Calculated properties

SiO$_2$/4H-SiC stack with (0001) and (000-1) interfaces (model 3), Si atom (bonded to 4 C at 1.85 to 1.90 Å; 1.8 Å from the defect's centre; 1.3 Å into the 4H-SiC from the interface at the C face (000-1) of 4H-SiC) at a C dangling bond (backed by three Si) (charge 0; spin moment 1 μB; 0.9 Å into the 4H-SiC from the interface at the C face (000-1) of 4H-SiC) in a stack; HSE06 ΔSCF (remark: atoms' shifts narrowly missed their lab check; one small model of the interface; the mean of any spin-split line; the frozen core made Si's shifts 12% too large in test molecules); core-level Si 2p binding-energy shift (relative to the same atom without the defect): -0.06 eV
BaIrIn$_4$ (Pmma, No. 51), structure optimized with r2SCAN, axes chosen so that a > c > b; PBEsol + Boltzmann transport with a constant mean free path (remark: the same calculation in r2SCAN missed its lab check); apparent carrier density from the size of the mean Hall coefficient at 295 K: 0.545 ×10²² cm⁻³; Hall mobility at 295 K per nm of mean free path: 4.14 cm²/(V s)
AlN in the flat-layer P6_3/mmc-type hexagonal structure (planarity imposed), with Ca on 8.33% and Si on 8.33% of cation sites, in-plane cell vectors of the wurtzite phase's (0001) plane scaled by -1% biaxial strain, one special quasi-random Al$_{40}$Ca$_4$Si$_4$N$_{48}$ cell; r²SCAN+rVV10; effective coordination number of Al: 3.3; mean bond length of Al: 1.803 Å; effective coordination number of Ca: 4.2; mean bond length of Ca: 2.109 Å; effective coordination number of Si: 3.4; mean bond length of Si: 1.725 Å
the reaction SiClOC(CH3)(CHC(CH3)(O))* → SiOC(CH3)(CHC(CH3)(O))* + Cl* on Ni/Si-terminated NiSi(111); harmonic transition-state theory on rev-vdW-DF2 (remark: this method missed its lab check on barriers); log10 of the forward rate constant in s⁻¹ (200 °C): 5.3; log10 of the forward rate constant in s⁻¹ (300 °C): 6.6; log10 of the forward rate constant in s⁻¹ (400 °C): 7.5
SiF$_4$ + HCl → SiClF$_3$ + HF protolysis transition state in the gas phase, singlet pathway; ωB97X-D3(BJ); magnitude of the imaginary frequency: 745 cm-1; total Hirshfeld charge on the first reactant's atoms: -0.15 e
InGaZnO$_4$ (amorphous, low density, 4.75 g/cm³), Ga atom (bonded to 4 O at 1.82 to 1.86 Å), no defects, quench #2; HSE06 on r²SCAN geometries (remark: such values missed their lab check; a learned potential made the glass); quadrupole coupling C_Q of ⁷¹Ga: -17.3 MHz
monoclinic hafnia (P2$_1$/c, No. 14), Hf monovacancy, overall spin moment 1 μB when the defect charge is -1, 0 μB when it is -2, metastable arrangement when it is -2; DFT-r2SCAN (remark: one charge is never the lowest (negative U); from an extrapolated curve; such values missed their lab check); relaxation energy (charge -1, from the geometry of charge -2): 1.37 eV
amorphous AlOF model, reaction Al* + 3 F* + 3 SiCl4(g) → Al vacancy + AlCl3(g) + 3 SiFCl3(g) at a top Al atom (originally bonded to 4 F and 2 O), on a reconstructed surface, cell area 1.39 nm²; rev-vdW-DF2//r²SCAN+rVV10 (remark: r2SCAN+rVV10 missed its lab check on which materials etch; one site of one small amorphous model); overall reaction energy per atom removed: 3.95 eV
SrRuO$_3$/t-PbTiO$_3$ (P4mm)/SrRuO$_3$ (001) junction with SrO-terminated electrodes at zero bias (short circuit), 17 cation layers, TiO$_2$-terminated, -2% biaxial strain, cubic perovskite SrRuO$_3$ strained to match the film, abrupt interfaces, single domain; PBEsol with a finer k-mesh on r²SCAN+rVV10 geometries (remark: the same calculation in HSE06 missed its lab check; sensitive to spin; carriers spilled into the film in r2SCAN+rVV10, so barriers and fields reflect a pinned band edge, not the interface); electron barrier (interface that the polarization points away from): 1.42 eV; electron barrier (interface that the polarization points toward): -0.38 eV; hole barrier (interface that the polarization points away from): 0.20 eV; hole barrier (interface that the polarization points toward): 2.00 eV
the aqueous oxidation of the Ge-Ge bond of GeH3-GeH3 (a cluster model of germanium) by peracetic acid, 3 further explicit waters, etchant at 1 mol/L, one-step oxidation; LC-ωPBE-D3(BJ)/SMD//B3LYP-D4 (remark: this method missed its lab check); Gibbs energy of the reactant complex relative to the separated reactants (25 °C): 21.3 kJ/mol; Gibbs energy of the transition state relative to the separated reactants (2 Ge-O bonds form, Ge-Ge breaks and O-O breaks, 25 °C): 183.8 kJ/mol; Gibbs energy of the product complex relative to the separated reactants (25 °C): -334.3 kJ/mol
amorphous Ta$_2$O$_5$ film surface with an areal OH density of 4.7/nm², MoO2Cl2 adsorbed on a full inhibitor layer of (dimethylamino)trimethylsilane (bound by SiMe3(NMe2) + H* → SiC3H9* + C2H7N; 3.9 per nm²), 1.27 nm² supercell; rev-vdW-DF2//r²SCAN+rVV10 (remark: not checked against measurements; one patch of a glass that a learned potential made; the slab has a lower form); molecular adsorption energy (negative if bound): -0.35 eV
in-layer N interstitial defect in free-standing ML 2H-MoTe$_2$; r²SCAN+rVV10 (remark: the same atoms are lower as another defect; not checked against measurements); binding energy of the free neutral atom to the sheet (positive if bound): 2.80 eV
α-quartz SiO2 (P3221), C on O's site next to interstitial Cu, charge +1, spin 1, about C1 symmetry, nucleus: Si with 3 O at 1.61 to 1.62 Å and 1 C at 1.79 Å, 1.79 Å from the atom with the most spin; DFT-HSE06 (remark: the ground state is unsure; the isotropic part lacks core polarization); principal ²⁹Si hyperfine value (smallest in size): 19.3 MHz; principal ²⁹Si hyperfine value (middle in size): 21.7 MHz; principal ²⁹Si hyperfine value (largest in size): 23.8 MHz
zircon (ZrSiO$_4$), F-for-O substitution, q = +1; DFT-r2SCAN (remark: such values missed their lab check; the frozen core may make Si's shifts 10 to 20% too large); initial-state Si 2p binding-energy shift from the perfect crystal (one atom 1.7 Å from the defect's centre): 1.12 eV; initial-state Si 2p binding-energy shift from the perfect crystal (one atom 3.2 Å from the defect's centre): 0.28 eV
rearranged form of amorphous Si3N4 with F and NH, after replacing 1.7 N per nm² by 3 F each, 1.16 nm² surface cell; RPBE//r²SCAN+rVV10 (remark: a rebuilt layer, which a real surface needn't reach; one patch of a glass that a learned potential made); shift of the vacuum level from the unmodified surface (against the potential deep in the slab): 0.01 eV
bare Ru(0001), reaction [C5H14NSi]* + Ru(EtCp)2 → EtCp* + [C5H14NSi]Ru(EtCp)* (Ru(EtCp)2 = bis(ethylcyclopentadienyl)ruthenium) at a full inhibitor layer of (dimethylamino)trimethylsilane (bound by SiMe3(NMe2) → SiC5H14N* + ½ H2; 1.9 per nm²), 1.57 nm² cell, gas at 10 Pa; transition-state theory on optB88-vdW//r²SCAN+rVV10 (remark: not checked against measurements; from a constrained structure, not a true saddle; with estimated vibrations); log10 of the rate constant of the reaction from the adsorbed state in s⁻¹ (250 °C): -32.2
ordered Hf$_{0.5}$Zr$_{0.5}$O$_2$ (P$\bar{1}$, No. 2), Cr-for-Hf substitution, atomically ordered alloy; DD-RSH-CAM; distance from the Cr atom to its nearest neighbour, O (charge +1): 1.83 Å; displacement of the Cr atom from the lattice site (charge +1): 0.36 Å; distance from the Cr atom to its nearest neighbour, O (charge 0): 1.79 Å; displacement of the Cr atom from the lattice site (charge 0): 0.28 Å; distance from the Cr atom to its nearest neighbour, O (charge -1): 1.92 Å; displacement of the Cr atom from the lattice site (charge -1): 0.26 Å
amorphous In-Ga mixed oxide with a molar In-to-Ga ratio of 3:1, In atom (bonded to 5 O; 3.48 Å from the defect) at an O vacancy (charge +2; the missing O was bonded to 2 In and 1 Ga; nearest metals In at 2.5 Å, In at 2.6 Å, Ga at 2.9 Å, Ga at 3.1 Å and In at 3.5 Å); DFT-r2SCAN (remark: such values missed their lab check, which had only other elements; a learned potential made the glass; the sign means little, as η is near 1); quadrupole coupling C_Q of ¹¹⁵In: 371 MHz; field-gradient asymmetry η: 1
C dopant at the coincident-lattice interphase boundary between Ru(0001) and body-centred cubic Ta(110), energetically most stable site, one solute per 0.76 nm², matched 6:5 in surface cells, 19.5° rotated, Ta at 0.2% and -1.8% strain; DFT-r2SCAN (remark: an idealized interface, with no sites tried inside the Ta); shortest C-Ta distance from the solute: 2.03 Å; shortest C-Ru distance from the solute: 2.46 Å; Bader charge of the C solute: -1.81 e; Voronoi volume of the C solute: 10.4 Å³
gaseous ZnF, name: zinc monofluoride; ωB97M-V without VV10//ωB97X-D3(BJ); dipole moment: 3.06 D
diamond-cubic Si Σ3 (110)/(114)[1$\bar{1}$0] ATGB; DFT-PBEsol (remark: not checked against measurements; may depend on the cell's size); grain boundary energy: 0.359 J/m²
Zn and Hf co-doped wurtzite AlN (8.33% and 8.33% of cation sites, respectively), zero stress, one Al$_{40}$Zn$_4$Hf$_4$N$_{48}$ special quasirandom structure (SQS), single-domain; DFT-HSE06 (remark: not checked against measurements); elastic constant C11: 362 GPa; elastic constant C12: 143 GPa; elastic constant C13: 117 GPa; elastic constant C33: 318 GPa; elastic constant C44: 108 GPa
adsorbate-free RuAl(110), etch step SF6(g) → F (on 1 Al) + SF5 (on 2 Ru), where the SF5 is held only through its F, with no bond from its S to the surface (SF6 breaking its S-F bond), 1.00 nm² surface cell; RPBE//r²SCAN+rVV10 (remark: not checked against measurements; its electronic state is in doubt; r2SCAN+rVV10's magnetism here may be an artefact); adsorption energy before reaction (negative if bound): 0.17 eV; reaction energy (from the separated reactants to the product): -2.31 eV
θ-tantalum mononitride (P$\bar{6}$m2, No. 187), O–vacancy complex ($\mathrm{O_{N}}$–$\mathrm{V_{N}}$), ground-state configuration along the migration path; DFT-r2SCAN (remark: a doubtful electronic state; not checked against measurements); local moment on the solute: 0.0 μB; change in the total moment from the defect: 1.4 μB
scandium trialuminide (Pm$\bar{3}$m, No. 221), freestanding 0.71 nm thick membrane with (111) surface orientation, made, 3 layers of atoms, upper face decorated with ordered oxygen adatoms (3.5 nm⁻²), J ∥ [1$\bar{2}$1], T = 300 K; DFT-r2SCAN (remark: not checked against measurements); ballistic conductance per width (Fermi level shifted by -0.2 eV): 3.98 G₀/nm; ballistic conductance per width (Fermi level shifted by -0.1 eV): 3.78 G₀/nm; ballistic conductance per width (Fermi level shifted by +0.1 eV): 3.13 G₀/nm; ballistic conductance per width (Fermi level shifted by +0.2 eV): 3.07 G₀/nm
molybdenum disilicide (I4/mmm, No. 139), interstitial Ti; DFT-r2SCAN (remark: not checked against measurements; may not be converged with the cell's size); solution energy (against bulk Ti): 5.79 eV
the gas-phase dissociative electron attachment e⁻ + BH2(NEtMe) → BH(NEtMe) + H⁻; B2GP-PLYP-D3(BJ)//ωB97X-D3(BJ) (remark: not checked against measurements); thermochemical threshold energy at 0 K: 3.94 eV
bare molybdenum(110), reaction C2H5S* → C2H5* + S* at a full inhibitor layer of diethyl sulfide (bound by Et2S → C2H5S* + C2H5*; 2.6 per nm²), 1.54 nm² supercell; RPBE//r²SCAN+rVV10 (remark: r2SCAN+rVV10 missed its lab check on layers' densities and losses; other bonds change too; the reference surface relaxed to a lower form); activation barrier: 0.68 eV
w-Al$_{0.83}$Sc$_{0.17}$N:Gd with Gd at 8.33% of cation sites, zero stress, single Al$_{36}$Sc$_8$Gd$_4$N$_{48}$ SQS, homogeneous polarization switching via the nonpolar h-BN-like phase; HSE06 on r²SCAN+rVV10 geometries (remark: 4f levels left out); calculated band gap (at the transition state): 2.81 eV
gaseous HfMeCl3; PBE0-D3(BJ); dipole moment: 1.14 D; HOMO energy: -8.65 eV; calculated HOMO-LUMO gap: 6.94 eV; zero-point energy: 99.2 kJ/mol; standard entropy at 298 K: 393 J/(mol K); harmonic wavenumber of the strongest infrared band: 385 cm-1
4H-silicon carbide, Mn-for-C substitution, Wyckoff site 2a, coordination number 4 with Si ligands, mean distance 1.89 Å, optimal growth conditions for this dopant, elemental-referenced chemical potentials -0.66 eV (Mn) and -0.46 eV (C); r²SCAN with HSE06 band edges (remark: not checked against measurements); formation energy with Fermi level at valence band top (charge +2): 2.86 eV; formation energy with Fermi level at valence band top (charge +1): 4.21 eV; formation energy with Fermi level at valence band top (charge 0): 6.27 eV; formation energy with Fermi level at valence band top (charge -1): 8.95 eV; formation energy with Fermi level in mid gap: 5.78 eV
bilayer ZrSe$_2$ stacked AbC AcB with one layer rotated in plane by 180°, under 1 GPa of vertical compressive stress, atomic planes lettered upward, capitals mark anions; rev-vdW-DF2 with spin-orbit coupling (remark: not checked against measurements); mean electrostatic potential at the upper layer's atoms minus the lower's: 82.1 mV